First-principles data

Compound  Space group  Method  Result
Rb3Ca2PaTe6  C2/m  r2SCAN+rVV10  cell volume per atom 37.8 Å^3/atom
Pb2OsO5(OH)  Cm  r2SCAN  per-atom electron population of the occupied O(2p) states 4.8; band center ε_2p − E$_{VBM}$ of occupied O states -3.97 eV; per-atom electron population of the occupied H(1s) states 0.3; band center ε_1s − E$_{VBM}$ of occupied H states -7.20 eV
CsTaNiS$_3$  P2$_1$/m  r2SCAN  small-sphere absorption in water over the 400–700 nm range 9.0 μm²/μm³; small-sphere absorption in water over the 700–1350 nm range 3.6 μm²/μm³
CuInTiS4  Imma  r2SCAN  solar absorptance of an opaque sample 64 %; VLT (10 nm film) 58 %; width of the hyperbolic frequency range 0.00 eV; mean imaginary part of the interband dielectric function from 800 to 2500 nm 10